Simulation summary

* aluminum (Al) in I4/mmm, (110) slab, film thickness 10.0 Å: DFT-r2SCAN (remark: doubtful) density of states within about 0.2 eV of the Fermi level 0.380 states/eV per atom
* ScYSi in I4/mmm, (100) slab, film thickness 4.2 Å: r2SCAN+D3(BJ) density of states within about 0.2 eV of the Fermi level 1.273 states/eV per atom
* CaPt2GaSi in P4/nmm: TM density of states within about 0.2 eV of the Fermi level 0.560 states/eV per atom
* Ir2In3 in P-3m1, (0001) surface, 5.5 Å film: DFT-r2SCAN (remark: doubtful) density of states within about 0.2 eV of the Fermi level 0.692 states/eV per atom
* Nb2CN in Cmc21, (110) surface, 12.4 Å film: DFT-PBEsol density of states within about 0.2 eV of the Fermi level 0.525 states/eV per atom
* Ta5Rh4Pt in P4/mmm: DFT-PBEsol density of states within about 0.2 eV of the Fermi level 0.712 states/eV per atom
* Al3Mo2V2 in R-3m, (0001) slab, film thickness 12.3 Å: PBEsol+SOC density of states within about 0.2 eV of the Fermi level 0.789 states/eV per atom
* Ga5Co6Ge in Cmmm, (010) slab, film thickness 6.0 Å: DFT-HSE06 density of states within about 0.2 eV of the Fermi level 0.232 states/eV per atom, spin polarisation near the Fermi level -29.87 %, largest spin moment on one atom 1.761 μB
* hcp Sn in P63/mmc, (11-20) surface, 8.4 Å film: DFT-HSE06 (remark: doubtful) density of states within about 0.2 eV of the Fermi level 0.407 states/eV per atom
* Mn3Ge in P63/mmc, (10-11) slab, film thickness 6.0 Å: DFT-r2SCAN density of states within about 0.2 eV of the Fermi level 0.684 states/eV per atom, spin polarisation near the Fermi level -35.15 %, largest spin moment on one atom 4.123 μB
* WTaS3Se in Pm, sheet, 3-layer-thick film: vdW-DF2 density of states within about 0.2 eV of the Fermi level 0.430 states/eV per atom
* hcp titanium, (10-11) slab, film thickness 6.6 Å: DFT-r2SCAN density of states within about 0.2 eV of the Fermi level 1.993 states/eV per atom
* AuPd2Zr in I4/mmm, (100) slab, film thickness 6.0 Å: DFT-r2SCAN density of states within about 0.2 eV of the Fermi level 0.859 states/eV per atom
* Bi4Sc5Se, (001) film, ≈15-Å-thick layer with the outermost Bi substituted by Sb, indices in the ordered crystal's lattice basis: BLYP density of states within about 0.2 eV of the Fermi level 0.280 states/eV per atom
* Al5Ni3Pt2 in P4/mmm, (110) slab, film thickness 4.2 Å: DFT-HSE06 density of states within about 0.2 eV of the Fermi level 0.485 states/eV per atom
* Sc3S2 in R-3c, (0001) slab, film thickness 11.7 Å: DFT-HSE06 density of states within about 0.2 eV of the Fermi level 0.722 states/eV per atom
* PdRu6Nb5 in Immm, (001) slab, film thickness 12.7 Å: r2SCAN+SOC density of states within about 0.2 eV of the Fermi level 0.716 states/eV per atom
* Au2SnBi2 in P21/m: DFT-HSE06 (remark: doubtful) density of states within about 0.2 eV of the Fermi level 0.305 states/eV per atom
* In2Se in P63/mmc, (0001) surface, 11.3 Å film: DFT-r2SCAN density of states within about 0.2 eV of the Fermi level 0.240 states/eV per atom
* Zn2BaAsSb in P4/nmm: mBEEF density of states within about 0.2 eV of the Fermi level 0.249 states/eV per atom
* Pd6SnTe2 in I4mm, (100) surface, 6.0 Å film: DFT-r2SCAN density of states within about 0.2 eV of the Fermi level 0.500 states/eV per atom
* InTi3 in I4/mmm, (100) slab, film thickness 4.0 Å: DFT-r2SCAN density of states within about 0.2 eV of the Fermi level 1.321 states/eV per atom
* Pd6Sb2P in P-62m, (10-10) slab, film thickness 18.0 Å: DFT-HSE06 density of states within about 0.2 eV of the Fermi level 0.342 states/eV per atom
* AlAgLa4 in P4/mmm: r2SCAN-L density of states within about 0.2 eV of the Fermi level 1.229 states/eV per atom